| crystal | system | functional | remark | result |
|---|---|---|---|---|
| Br/Ge(100)-(2×1) with Br-Ge-Ge-Br dimers | etch step (*Ge)GeBr3 + HBr(g) → *GeH + GeBr4(g) (HBr breaking the last Ge-Ge back bond; once the site has reacted with 2 HBr), A_cell = 1.28 nm² | r²SCAN+rVV10 | includes the strain of a crowded layer; its k-points omit Γ, so the gap may be too wide | highest occupied level of the slab relative to the vacuum level before reaction -6.05 eV; E_LUMO − E_vac of the slab before reaction -4.69 eV |
| α-cristobalite SiO2(101) with 4.9 single silanols per nm² | reaction La-O-H* + Sn(NMe2)4 → La-O-Sn(NMe2)3* + HNMe2 (next cycle's ligand exchange; following O-H* + LaCp3 → O-La(C5H5)2* + CpH and then O-La(C5H5)2* + H2O → O-La(C5H5)(OH)* + CpH and then O-La(C5H5)(OH)* + H2O → O-La(OH)2* + CpH; the grafted La is bonded to two O and two OH of the surface), 1.63 nm² cell | r²SCAN+rVV10 | the reference surface relaxed to a lower form; the starting fragment isn't quite the equation's | highest occupied level of the slab relative to the vacuum level after the reaction and removal of any gaseous product -5.06 eV; post-reaction slab LUMO (vs. vacuum, any volatile product removed) -1.67 eV; change in outward dipole moment per cell from the pre-reaction to the post-reaction surface (any gaseous product removed) 0.57 e Å |